When cubic Cr2MgS4 in Fd-3m is calculated with r2SCANh, the computed energy band gap is 2.40 eV.
We ran r2SCAN on the (01-1) surface of Mn4Al11 in P-1 and found that its electron work function is 4.25 eV.